compound & symmetry & case & theory & result \\
\hline
orthorhombic Na2Mg(PO4)F & Pbcn & - & r2SCAN & electronic permittivity 2.29; lowest optical vibration at Γ 69 cm⁻¹; highest vibration at Γ, with the longitudinal shift 1170 cm⁻¹; lowest polar vibration 139 cm⁻¹; static birefringence 0.50 \\
MgPtGe & Pnma & element: Ge & a learned potential, harmonic, on a structure that the potential relaxed and DFT didn't & lowest optical phonon at Γ (negative if imaginary) by a learned potential 30 cm⁻¹; highest phonon at Γ without the LO shift by a learned potential 268 cm⁻¹; lowest phonon among the waves that double the cell (negative if imaginary) by a learned potential 11 cm⁻¹; most imaginary phonon (negative, or 0 if there is none) by a learned potential -19 cm⁻¹; top of the phonon spectrum by a learned potential 293 cm⁻¹ \\
tetragonal NaAcSb2Te & P4/nmm & - & r²SCAN+rVV10 & volume 30.3 Å³/atom \\
KNbTe2 & P63/mmc & - & PBEsol & density 5.91 g/cm³ \\